Calculated properties

YIrZn (space group No. 63), Pd_Ir, 1 in 12 by hybrid DFT (HSE06) → mean density of states in a window of roughly ±0.4 eV centred on EF 0.384 states/eV per atom
Ta4CoP (space group No. 97), As_P, 1 in 4 by DFT (LDA) (remark: doubtful: it includes the strain energy of another functional's geometry) → substitution energy 1.25 eV
Sr2RuPt3Ge4 (space group No. 115), neutral Sr_Pt (5-fold site), 30-atom cell, from the pure elements by DFT (r2SCAN) → E_f 3.57 eV
La2Cu3Si (10-10) (space group No. 194), 14.3 Å film by PET-MAD-S 1.6 (machine-learned potential) → surface energy γ 1.03 J m⁻²
Sr3Si5 (space group No. 157), neutral V_Si (3-fold site), 48-atom cell by DFT (r2SCAN) → mean density of states in a window of roughly ±0.4 eV centred on EF 0.322 states/eV per atom
BaAl2Se4 (space group No. 66) by DSH → calculated band-gap energy 4.71 eV
Ni2SiO4 (space group No. 227) by DFT (LDA) → calculated largest gap near EF 0.472 eV, calculated energy separation between the highest filled and lowest empty states 0.472 eV
SrCuZn2Ga (space group Imm2), (100) surface, 8.5 Å film by DFT (PBEsol) → mean density of states in a window of roughly ±0.2 eV centred on EF 0.556 states/eV per atom
ordered Sn0.4Si0.6 (space group No. 8) by r²SCAN+SOC (remark: doubtful: the average over energy may be far from the value at the Fermi level itself, and can even change the other way) → mean density of states in a window of roughly ±0.4 eV centred on EF 0.063 states/eV per atom
SrSnH6 (space group No. 148) by HSE03 → median optical transition energy 6.550 eV
FeIrB (space group Fdd2), (010) surface, 9.7 Å film by DFT (PBEsol) → mean density of states in a window of roughly ±0.2 eV centred on EF 0.660 states/eV per atom, spin polarization around the Fermi energy -35.31 %, highest spin magnetic moment among all atomic sites 2.526 μB
Pt (001), 9.8 Å film by DFT (r2SCAN) → mean density of states in a window of roughly ±0.2 eV centred on EF 1.680 states/eV per atom